Computed values

crystal; space group; case; theory; remark; result; measured
HZn2PO5; P-1; antimony dopant on a zinc site (Sb_Zn) (site 2 of 2), 12.5% Sb; LAK; -; "net spin magnetization integrated over the cell 1 μ_B; largest on-site spin moment 0.351 μ_B"; -
RhAl3(11-20) surface; P6_3/mmc; 6.4 Å film; HISS; doubtful; vacuum work function 4.62 eV; -
Nb4AlSiC2; P-6m2; -; r²SCAN; -; mean atomic volume 14.2 Å3/atom; -
UCoP2; P4/nmm; -; LDA; -; "density of electronic states g(E) within roughly 0.2 eV on either side of the Fermi level 1.764 states/eV per atom; spin polarization near the Fermi level 42.22 %; largest on-site spin moment 0.953 μ_B"; -
Hf5In2; P-1; lead dopant on an indium site (Pb_In), 1 in 8; LDA; doubtful: it includes the strain energy of another functional's geometry; substitution energy 0.35 eV; -
TiCoNi4Al4(010) surface; Cm; 4.1 Å film; HISS; -; density of electronic states g(E) within roughly 0.2 eV on either side of the Fermi level 0.407 states/eV per atom; -
CrIr5; P4/mmm; -; r²SCAN; -; computed band gap 0.00 eV; -
Ga2V2O7(010) surface; C2/m; 4.3 Å film; r²SCAN; -; surface energy γ 1.17 J m⁻²; -
PbMn2Br6; C2/m; two-dimensional structure, 2 layers; PBEsol+DMFT; -; computed band gap 3.38 eV; -
BiAs7Se12; Pm; -; PET-OMAD-S (machine-learned potential); -; mean atomic volume 24.2 Å3/atom; -
YBiO2F2; P-4m2; neutral fluorine vacancy defect (v_F), 24-atom cell; mBJ; -; "net spin magnetization integrated over the cell 1 μ_B; largest on-site spin moment 0.207 μ_B"; -
Hf6CN; P-31c; lead dopant on a hafnium site (Pb_Hf), 1 in 24; HSE03; -; density of electronic states g(E) within roughly 0.4 eV on either side of the Fermi level 0.514 states/eV per atom; -
Sr4SbTe2Cl(100) surface; I4/mmm; 13.0 Å film; PBEsol; -; surface energy γ 0.34 J m⁻²; -
Ni4ZnAl3; P4/mmm; Pb substituting for Al (site 1 of 2), 1 in 12; r²SCAN; -; "a-axis lattice constant 2.893 angstrom; cell length c 11.50 angstrom; ⟨dNN⟩ (dopant site, 8-fold coordination) 2.629 angstrom; relative change in mean atomic volume 2.873 %"; -
Zn2Cd2SSeTe2; Amm2; -; SevenNet-l3i5 (machine-learned potential); -; E_f -0.55 eV/atom; -
TiRuNiAl; F-43m; neutral nickel vacancy defect (v_Ni), 32-atom cell; PBEsol; -; density of electronic states g(E) within roughly 0.4 eV on either side of the Fermi level 0.582 states/eV per atom; -
ScZr2Co; Pnma; -; PBEsol; -; E_f -0.21 eV/atom; -
ordered Cs0.2Rb0.8F(100) surface; C2/m; 17.4 Å film; PBEsol; -; computed band gap 3.93 eV; -
YTaGe(100) surface; P4/nmm; 6.0 Å film; vdW-DF3-opt1; doubtful: it includes the strain energy of another functional's geometry; surface energy γ 2.05 J m⁻²; -
Ti2CoIr3; R-3m; -; MACE-MPA-0 (machine-learned potential); -; θD from elastic constants 333.2 K; -
La3AgO6; P2/m; lutetium dopant on a lanthanum site (Lu_La) (6-fold site), 1 in 12; r²SCAN; -; "a-axis lattice constant 3.940 angstrom; length of lattice vector b 5.731 angstrom; cell length c 6.966 angstrom; ⟨dNN⟩ (dopant site, 6-fold coordination) 2.276 angstrom; relative change in mean atomic volume -1.415 %"; -
CaIrFeGe2; I-4m2; barium dopant on a calcium site (Ba_Ca), 1 in 5; r²SCAN; -; substitution energy 0.94 eV; -
ramsdellite TiO2; Pnma; indium dopant on a titanium site (In_Ti), 1 in 8; PBEsol; -; "computed largest Eg near the Fermi energy 2.691 eV; computed ε(lowest unoccupied) − ε(highest occupied) 0.000 eV"; undoped TiO2 (phase not stated): band gap = 3.2 eV
Co5Cu2(11-20) surface; R-3m; 4.9 Å film; LDA; doubtful: it includes the strain energy of another functional's geometry; surface energy γ 3.10 J m⁻²; -